GGA-PBEsol gives orthorhombic CaAg2In2 in Fmmm, #69 a density of states within about 0.4 eV of the Fermi level of 0.445 states/eV per atom.
PET-MAD-S 1.6 (machine-learned potential) gives rhombohedral RbWCl6 in R-3m, #166 (remark: without LO-TO splitting) a top optical phonon of 375 cm⁻¹.
PBEsol+DMFT predicts that trigonal Co7NiCu4 in P3m1, #156 has a largest lasting moment of a d shell in the paramagnet of 0.766 μB and a largest instantaneous moment of a d shell of 1.607 μB.
rev-vdW-DF2 predicts that triclinic Pt4SSe5Te2 in P1, #1 has a density of states within about 0.4 eV of the Fermi level of 0.303 states/eV per atom.
vdW-DF2 gives Br substituting for Cl in Rb2TcCl6 in Fm-3m (1 in 24) a density of states within about 0.4 eV of the Fermi level of 0.879 states/eV per atom.
HSE predicts that a (110) film of YMnAu4 (about 8 Å thick, with Pd for the outermost Au) has a theoretical band gap of 0.0 eV.
HSE predicts that the rhombohedral TaMo7(10-10) surface in R-3m, #166 (6.4 Å thick) has a density of states within about 0.2 eV of the Fermi level of 0.645 states/eV per atom.
SevenNet-l3i5 (machine-learned potential) gives rhombohedral Mo2GaC in R3m, #160 an energy of formation of -0.2 eV per atom.
SG4 gives the cubic Ti6Ga2O(111) surface in Fm-3m, #225 (9.3 Å thick) a work function of 4.2 eV.
r2SCAN+SOC predicts that Nb substituting for Zr in Zr3O in P6322 (1 in 18) has a density of states within about 0.4 eV of the Fermi level of 0.627 states/eV per atom.
HSE predicts that a neutral Mo_V center in trigonal VMo3Ga2C2 in P3m1, #156 (32-atom supercell, elemental reference states) (remark: doubtful: it includes the strain energy of another functional's geometry) has a defect formation energy of 0.9 eV.
r2SCAN+SOC gives tetragonal La8GeSe7 in I4/mmm, #139 a density of states within about 0.4 eV of the Fermi level of 0.530 states/eV per atom.